| Crystal | Space group | System | Theory | Remark | Result |
|---|---|---|---|---|---|
| Au2 Ba1 Se1 Si1 Te3 | P1 | - | DFT-PBEsol | - | lowest optical phonon at the zone centre (negative if imaginary) 22.45 cm⁻¹ |
| Ag-Pt compound AgPt | P4/mmm | 1 + 1 superlattice | HSEsol+SOC | - | volume 15.6 Å³/atom |
| Mn-Zn compound MnZn5 | Cmmm | - | DFT-PBEsol | - | volume 13.3 Å³/atom |
| Cu2 O4 Si1 | I-42d | - | DFT-PBEsol | doubtful; without LO-TO splitting | highest zone-center phonon frequency 846 cm-1 |
| V-Mn-Zn-Cd compound V3Mn6Zn2Cd | Cmmm | - | AM05 | doubtful | net magnetic moment 0.90 μB/atom |
| ordered Zr2PSe1.5S0.5 | Pm | - | DFT (LDA) | - | volume 20.7 Å³/atom |
| SrAl2Sb2 (strontium aluminum antimonide) | R-3m | - | PET-OMat-S (machine-learned potential) | - | shear modulus (Hill average) 26.27 GPa; Young's modulus (Hill average) 65.25 GPa; elastic constant C11 84.66 GPa; elastic constant C12 21.71 GPa; elastic constant C13 25.66 GPa; elastic constant C33 65.25 GPa |
| K2NaAs (potassium sodium arsenide) | F-43m | - | DFT (r2SCAN) | - | mean electron effective mass 0.15 m_e |